When MoCl5 adsorbed on a full inhibitor layer of 2,2,6,6-tetramethyl-3,5-heptanedione (enol) (bound by Hthd → C11H19O2* + ½ H2; 1.3 per nm²) on clean Mo(110) (slab cell with a surface area of 1.54 nm²) is calculated with transition-state theory on optB88-vdW//r²SCAN+rVV10 (remark: not checked against measurements; its electronic state is in doubt; with estimated vibrations), the Arrhenius activation energy of molecular desorption (400 °C) is 5.48 eV, the log10 of the rate constant of molecular desorption in s⁻¹ (250 °C) is -34.8, the log10 of the rate constant of molecular desorption in s⁻¹ (400 °C) is -23.0 and the log10 of the rate constant of molecular desorption in s⁻¹ (550 °C) is -15.5.

We ran transition-state theory on ωB97M-V//r²SCAN+rVV10 on MoF6 adsorbed on amorphous WO3 with an OH density of 4.1 nm⁻², as a model of native W oxide (slab cell with a surface area of 1.46 nm²) (remark: not checked against measurements; one patch of a glass that a learned potential made) and found that its Arrhenius activation energy of molecular desorption (250 °C) is 0.39 eV, its log10 of the rate constant of molecular desorption in s⁻¹ (150 °C) is 10.6, its log10 of the rate constant of molecular desorption in s⁻¹ (250 °C) is 11.5, its log10 of the rate constant of molecular desorption in s⁻¹ (350 °C) is 12.1 and its log10 of the rate constant of molecular desorption in s⁻¹ (450 °C) is 12.5.

We ran transition-state theory on r²SCAN+rVV10 on bis(cyclopentadienyl)cobalt adsorbed on a full inhibitor layer of aniline (bound by aniline → C6H6N* + ½ H2; 2.0 per nm²), less one molecule per cell, on bare Co(0001) (1.47 nm² cell) (remark: not checked against measurements; with estimated vibrations) and found that its Arrhenius activation energy of molecular desorption (250 °C) is 0.91 eV, its log10 of the prefactor of molecular desorption in s⁻¹ (250 °C) is 16.5, its log10 of the rate constant of molecular desorption in s⁻¹ (150 °C) is 5.6, its log10 of the rate constant of molecular desorption in s⁻¹ (250 °C) is 7.7 and its log10 of the rate constant of molecular desorption in s⁻¹ (350 °C) is 9.1.

We ran transition-state theory on optB88-vdW//r²SCAN+rVV10 on WF6 adsorbed on a full inhibitor layer of butanethiol (bound by BuSH → C4H9S* + ½ H2; 5.6 per nm²) on clean (100)-oriented TiN surface (slab cell with a surface area of 1.78 nm²) (remark: not checked against measurements; its electronic state is in doubt; the reference layer relaxed to a lower form; with estimated vibrations) and found that its Arrhenius activation energy of molecular desorption (400 °C) is 0.41 eV, its log10 of the rate constant of molecular desorption in s⁻¹ (250 °C) is 11.5, its log10 of the rate constant of molecular desorption in s⁻¹ (400 °C) is 12.4 and its log10 of the rate constant of molecular desorption in s⁻¹ (550 °C) is 13.0.

When GeH4 adsorbed on amorphous SiO2 film surface with an areal OH density of 4.1/nm² (slab cell with a surface area of 1.45 nm²) is calculated with transition-state theory on HSE06-D3(BJ)//r²SCAN+rVV10 (remark: not checked against measurements; one patch of a glass that a learned potential made; the reference surface relaxed to a lower form; the slab has a lower form), the Arrhenius activation energy of molecular desorption (250 °C) is 0.30 eV, the log10 of the rate constant of molecular desorption in s⁻¹ (150 °C) is 10.7, the log10 of the rate constant of molecular desorption in s⁻¹ (250 °C) is 11.4, the log10 of the rate constant of molecular desorption in s⁻¹ (350 °C) is 11.8 and the log10 of the rate constant of molecular desorption in s⁻¹ (450 °C) is 12.1.

When ethanethiol adsorbed on clean W(110) (slab cell with a surface area of 1.13 nm²) is calculated with transition-state theory on rev-vdW-DF2//r²SCAN+rVV10 (remark: this method missed its lab check on desorption), the Arrhenius activation energy of molecular desorption (250 °C) is 1.65 eV, the log10 of the rate constant of molecular desorption in s⁻¹ (150 °C) is -2.2, the log10 of the rate constant of molecular desorption in s⁻¹ (250 °C) is 1.6, the log10 of the rate constant of molecular desorption in s⁻¹ (350 °C) is 4.1 and the log10 of the rate constant of molecular desorption in s⁻¹ (450 °C) is 5.9.

When tetrakis(dimethylamido)hafnium adsorbed on a full inhibitor layer of butylamine (bound by BuNH2 + OH* → C4H10N* + H2O; 4.2 per nm²), less one molecule per cell, on amorphous HfO2 film surface with an areal OH density of 6.7/nm² (slab cell with a surface area of 1.19 nm²) is calculated with transition-state theory on HSE06-D3(BJ)//r²SCAN+rVV10 (remark: not checked against measurements; one patch of a glass that a learned potential made; the adsorbed precursor has a lower state, perhaps behind a barrier; with estimated vibrations), the Arrhenius activation energy of molecular desorption (250 °C) is 0.79 eV, the log10 of the rate constant of molecular desorption in s⁻¹ (150 °C) is 9.6, the log10 of the rate constant of molecular desorption in s⁻¹ (250 °C) is 11.5 and the log10 of the rate constant of molecular desorption in s⁻¹ (350 °C) is 12.7.

When H2O adsorbed on a full inhibitor layer of methanesulfonic acid (bound by MeSO3H → CH3SO3* + ½ H2; 5.4 per nm²) on clean Cu(111) (slab cell with a surface area of 1.48 nm²) is calculated with transition-state theory on r²SCAN+rVV10 (remark: this method missed its lab check on layers' densities and losses; includes a rearrangement of the surface), the Arrhenius activation energy of molecular desorption (250 °C) is 0.51 eV, the log10 of the prefactor of molecular desorption in s⁻¹ (250 °C) is 16.9, the log10 of the rate constant of molecular desorption in s⁻¹ (150 °C) is 10.7, the log10 of the rate constant of molecular desorption in s⁻¹ (250 °C) is 11.9 and the log10 of the rate constant of molecular desorption in s⁻¹ (350 °C) is 12.7.

When tris(acetylacetonato)ruthenium adsorbed on a full inhibitor layer of acetic acid (bound by AcOH + NH2* → C2H3O2* + NH3; 4.3 per nm²) on a-Si3N4 with an areal density of 4.3 per nm² for NH2 and 4.3 per nm² for NH (slab cell with a surface area of 1.16 nm²) is calculated with transition-state theory on optB88-vdW//r²SCAN+rVV10 (remark: not checked against measurements; crowded by its periodic images; one patch of a glass that a learned potential made; the slab has a lower form; with estimated vibrations), the Arrhenius activation energy of molecular desorption (250 °C) is 1.18 eV, the log10 of the rate constant of molecular desorption in s⁻¹ (150 °C) is 5.2, the log10 of the rate constant of molecular desorption in s⁻¹ (250 °C) is 7.9 and the log10 of the rate constant of molecular desorption in s⁻¹ (350 °C) is 9.7.

We ran transition-state theory on r²SCAN+rVV10 on WCl5 adsorbed on a full inhibitor layer of (dimethylamino)trimethylsilane (bound by SiMe3(NMe2) + H* → SiC3H9* + C2H7N; 2.7 per nm²) on amorphous Al2O3 film surface with an areal OH density of 7.2/nm² (slab cell with a surface area of 1.11 nm²) (remark: not checked against measurements; one patch of a glass that a learned potential made; the slab has a lower form; with estimated vibrations) and found that its Arrhenius activation energy of molecular desorption (400 °C) is 0.53 eV, its log10 of the prefactor of molecular desorption in s⁻¹ (400 °C) is 16.7, its log10 of the rate constant of molecular desorption in s⁻¹ (250 °C) is 11.5 and its log10 of the rate constant of molecular desorption in s⁻¹ (400 °C) is 12.7.

When MoO2Cl2 adsorbed on a full inhibitor layer of butylphosphonic acid (bound by BuPO3H2 → PC4H10O3* + ½ H2; 5.7 per nm²) on clean Ru(0001) (slab cell with a surface area of 1.57 nm²) is calculated with transition-state theory on optB88-vdW//r²SCAN+rVV10 (remark: not checked against measurements; the adsorbed precursor is ionized, so this holds only at about one per cell; the reference layer relaxed to a lower form; with estimated vibrations), the Arrhenius activation energy of molecular desorption (400 °C) is 0.88 eV, the log10 of the rate constant of molecular desorption in s⁻¹ (250 °C) is 7.9, the log10 of the rate constant of molecular desorption in s⁻¹ (400 °C) is 9.9 and the log10 of the rate constant of molecular desorption in s⁻¹ (550 °C) is 11.0.

When (cyclopentadienyl)tris(dimethylamido)hafnium adsorbed on bare (001) face of TiSi2 in the C54 structure (Strukturbericht notation) (slab cell with a surface area of 1.57 nm²) is calculated with transition-state theory on optB88-vdW//r²SCAN+rVV10 (remark: not checked against measurements; the adsorbed molecule has a nearly broken bond; the slab has a lower form), the Arrhenius activation energy of molecular desorption (250 °C) is 2.20 eV, the log10 of the rate constant of molecular desorption in s⁻¹ (150 °C) is -4.2, the log10 of the rate constant of molecular desorption in s⁻¹ (250 °C) is 0.8, the log10 of the rate constant of molecular desorption in s⁻¹ (350 °C) is 4.2 and the log10 of the rate constant of molecular desorption in s⁻¹ (450 °C) is 6.6.